DFT results

1. α-cristobalite SiO2(101) surface with 4.9 single silanol groups/nm², reaction O-AlEt(OH)* + H2O → O-Al(OH)2* + C2H6 (co-reactant's ligand exchange; following O-H* + AlEt3 → O-AlEt2* + C2H6 and then O-AlEt2* + H2O → O-AlEt(OH)* + C2H6; the grafted Al is bonded to one O and one OH of the surface), 1.63 nm² surface cell: HSE06-D3(BJ)//r²SCAN+rVV10 with a ωB97M-V cluster correction (remark: not checked against measurements; includes a rearrangement of the surface) energy of adsorption of the unreacted species (exothermic taken as negative) -1.06 eV